First-principles data

We ran PBE on ordered In0.5Al0.5P0.5Sb0.375As0.125 (#160) and found that its InAlPAs–InAlPSb mixing energy (R3m endmembers as reference) is 5.535 meV per atom, its shear modulus (VRH average) is 30.57 GPa, its Hill Young's modulus EH is 77.44 GPa, its second-order elastic constant C11 is 102.6 GPa, its second-order elastic constant C12 is 35.18 GPa and its second-order elastic constant C13 is 28.41 GPa.
We ran revPBE on In2Al2P2SbAs (Pm) (remark: doubtful: it includes the strain energy of another functional's geometry) and found that its InAlPAs–InAlPSb mixing energy (R3m endmembers as reference) is 7.540 meV per atom.